DFT results

wurtzite BeO (P63mc), Si on Be's site, charge +2 by PBEsol (remark: the force constants are rough) => on-site force constant of Si (softest direction) 41.2 eV/Å², on-site force constant of Si (intermediate direction) 46.2 eV/Å², on-site force constant of Si (stiffest direction) 46.2 eV/Å²
AlSb (aluminum antimonide), Si_Al, in the q = +1 charge state by HSE06 => on-site force constant of Si (in any direction) 10.4 eV/Å²
Ge (germanium), Si_Ge, charge-neutral by HSE06 => on-site force constant of Si (in any direction) 12.7 eV/Å²
zincblende boron phosphide, Si_i, charge-neutral by HSE06 (remark: from a small supercell, whose images affect the defect strongly) => on-site force constant of Si (softest direction) 8.7 eV/Å², on-site force constant of Si (intermediate direction) 15.5 eV/Å², on-site force constant of Si (stiffest direction) 32.9 eV/Å²
InAs (indium arsenide), Si_As, in the q = -1 charge state by HSE06 => on-site force constant of Si (in any direction) 11.1 eV/Å²
AlN (aluminum nitride), Si_N, in the q = -1 charge state by r²SCAN => on-site force constant of Si (softest direction) 22.9 eV/Å², on-site force constant of Si (intermediate direction) 24.6 eV/Å², on-site force constant of Si (stiffest direction) 24.6 eV/Å²
ZnInGaO4 (indium gallium zinc oxide) (#160), Si_Ga, ordered host, defect in charge state +1 by r²SCAN => on-site force constant of Si (softest direction) 18.5 eV/Å², on-site force constant of Si (intermediate direction) 35.4 eV/Å², on-site force constant of Si (stiffest direction) 35.4 eV/Å²
baddeleyite-type hafnia, Si_Hf, in the q = -2 charge state by PBEsol => on-site force constant of Si (softest direction) 12.5 eV/Å², on-site force constant of Si (intermediate direction) 15.0 eV/Å², on-site force constant of Si (stiffest direction) 17.6 eV/Å²
c-boron arsenide, Si_B, in the q = +1 charge state by HSE06 => on-site force constant of Si (in any direction) 20.7 eV/Å²
corundum (aluminum oxide), Si_O, q = +4, off-site relaxation to a geometry resembling Si_i + neighboring vacancy by PBEsol => on-site force constant of Si (softest direction) 6.2 eV/Å², on-site force constant of Si (intermediate direction) 29.7 eV/Å², on-site force constant of Si (stiffest direction) 35.0 eV/Å²
GaN (gallium nitride), Si_Ga, in the q = +1 charge state by r²SCAN => on-site force constant of Si (softest direction) 28.8 eV/Å², on-site force constant of Si (intermediate direction) 29.8 eV/Å², on-site force constant of Si (stiffest direction) 29.8 eV/Å²
cubic boron nitride, Si_N, q = +2, 3 unpaired spins by PBEsol (remark: its small supercell probably lowers the symmetry; from a small supercell, whose images affect the defect strongly) => on-site force constant of Si (softest direction) 27.1 eV/Å², on-site force constant of Si (intermediate direction) 27.3 eV/Å², on-site force constant of Si (stiffest direction) 27.3 eV/Å²
GaP (gallium phosphide), Si_P, in the q = -1 charge state by HSE06 => on-site force constant of Si (in any direction) 14.6 eV/Å²